DFT results

r2SCAN meta-GGA predicts that CrMn2Pt intermetallic (I4/mmm) has a nearest neighbours (Cr–Mn) of 2.71 Å and a nearest neighbours (Mn–Pt) of 2.71 Å.
r2SCAN meta-GGA gives Cu6Al intermetallic (R-3) a mean interband ε2 from 800 to 2500 nm of 20.
r2SCAN meta-GGA gives Sr4MgZn intermetallic (P4/mmm) a bulk modulus of 18 GPa.
r2SCAN meta-GGA gives Hf3Mn2Fe (P4/mmm) a states at the Fermi level of 0.76 per eV per atom.
r2SCAN+rVV10 gives Mg3[BPO4(OH)3]2·6H2O (P-1) an elastic constant (C11) of 125 GPa, an elastic constant (C12) of 25.7 GPa, an elastic constant (C13) of 28.9 GPa, an elastic constant (C22) of 121 GPa, an elastic constant (C23) of 23.9 GPa and an elastic constant (C33) of 117 GPa.
r2SCAN meta-GGA predicts that Zr2Ti2GaC3 (zirconium titanium gallium carbide) (P6_3/mmc) has an elastic constant (C11) of 378 GPa, an elastic constant (C12) of 86.3 GPa, an elastic constant (C13) of 82.1 GPa, an elastic constant (C33) of 298 GPa and an elastic constant (C44) of 128 GPa.
r2SCAN meta-GGA gives calcium uranate (R-3m) a mean electron mass of 4.10 electron masses.
r2SCAN meta-GGA gives LaNiZn3 intermetallic (Cmcm) a colour CIELAB (L*) of 81, a colour CIELAB (a*) of 2, a colour CIELAB (b*) of -1 and a colour CIELAB (C*) of 2.
r2SCAN meta-GGA gives SrLaIn2 intermetallic (Pmmm) a states at the Fermi level per eV per atom of its element (Sr 4d) of 0.25, a states at the Fermi level per eV per atom of its element (La 5d) of 0.64, a states at the Fermi level per eV per atom of its element (La 4f) of 0.075, a states at the Fermi level per eV per atom of its element (In 5s) of 0.034 and a states at the Fermi level per eV per atom of its element (In 5p) of 0.38.
r2SCAN meta-GGA predicts that ZrPt2Ag intermetallic (I4/mmm) has a unscreened plasma energy of free electrons of 4.70 eV, a least unscreened plasma energy over polarisations of 4.26 eV, a lowest plasmon of 11.94 eV, an interband onset of 0.76 eV, a sunlight absorbed by an opaque piece of 46 % and a daylight through a 10 nm film of 17 %.
r2SCAN meta-GGA predicts that MnFe intermetallic (P4/nmm) has a unscreened plasma energy of free electrons of 2.87 eV, a lowest plasmon of 12.15 eV, a plasmonic quality −ε1/ε2 at 633 nm of 0.13, a sunlight absorbed by an opaque piece of 36 %, a daylight through a 10 nm film of 20 % and a width of hyperbolic range of 0.00 eV.
r2SCAN meta-GGA gives MnGa2AlS6 (manganese gallium aluminum sulfide) (C2/c) a field gradient Vzz (Mn) of -1.31 ×10²¹ V/m², a field gradient's asymmetry (Mn) of 0.51, a quadrupole coupling size (Mn) of 10.5 MHz, a highest NQR line (Mn) of 3.00 MHz, a field gradient Vzz (Ga) of 2.43 ×10²¹ V/m² and a field gradient's asymmetry (Ga) of 0.99.
r2SCAN meta-GGA predicts that Ra2LaIrO6 (Fm-3m) has an electrons per atom (filled shells, La 5d) of 1.5, a band centre from the Fermi level (filled shells, La 5d) of -4.07 eV, an electrons per atom (filled shells, La 4f) of 0.3, a band centre from the Fermi level (filled shells, La 4f) of -3.05 eV, an electrons per atom (filled shells, Ir 5d) of 6.3 and a band centre from the Fermi level (filled shells, Ir 5d) of -4.58 eV.
r2SCAN+rVV10 predicts that RbK5Br6 (rubidium potassium bromide) (C2/m) has a mean Bader basin volume (Rb) of 28.6 Å³, a mean Bader basin volume (K) of 22.1 Å³ and a mean Bader basin volume (Br) of 48.3 Å³.
r2SCAN meta-GGA gives Y3ScO6 (yttrium scandium oxide) (R-3) an electron mass (in the ab plane) of 0.70 m_e and an electron mass (along c) of 0.58 m_e.
HSE06 hybrid DFT gives NaB13C2 (Imma) a computed least direct gap of 3.68 eV and a computed band gap with spin-orbit coupling of 3.38 eV.
r2SCAN meta-GGA predicts that Fe4PdPt3 intermetallic (Pmmm) has a shear modulus of 83.6 GPa, a Young's modulus of 221 GPa, a Poisson ratio of 0.32, a density of 13.7 g/cm³, a hydrostatic bulk modulus of 207 GPa and a universal anisotropy index of 0.89.
r2SCAN meta-GGA predicts that MgHf2Co2 (P4/mbm) has a states at the Fermi level per eV per atom of its element (Hf 5d) of 0.94 and a states at the Fermi level per eV per atom of its element (Co 3d) of 0.75.
r2SCAN + SOC gives Na5I4Cl (I4/mmm) a r2SCAN gap with the coupling of 4.16 eV.
r2SCAN meta-GGA gives Pd12PtIn3 intermetallic (P4/mmm) an electrons per atom (filled shells, In 5p) of 1.9 and a band centre from the Fermi level (filled shells, In 5p) of -3.65 eV.
r2SCAN meta-GGA gives YMg4Cu2 intermetallic (Cmmm) a states at the Fermi level per eV per atom of its element (Y 4d) of 1.20 and a states at the Fermi level per eV per atom of its element (Cu 3d) of 0.088.
r2SCAN+U gives MgTiO4B (Pmc2_1) an electrons per atom (filled shells, Ti 3d) of 2.1, a band centre from the valence band top (filled shells, Ti 3d) of -3.24 eV, an electrons per atom (filled shells, B 2p) of 1.0, a band centre from the valence band top (filled shells, B 2p) of -7.19 eV, an electrons per atom (filled shells, O 2p) of 5.1 and a band centre from the valence band top (filled shells, O 2p) of -5.24 eV.
r2SCAN meta-GGA gives BaAuSn2Ge (barium gold tin germanide) (I4mm) a reflectance (450 nm) of 58 %, a reflectance (550 nm) of 60 %, a reflectance (633 nm) of 58 % and a reflectance (650 nm) of 57 %.
r2SCAN meta-GGA predicts that TbRhZn (Pnma) has a wavelength (dip in reflectance) of 440 nm and a reflectance (dip in reflectance) of 54 %.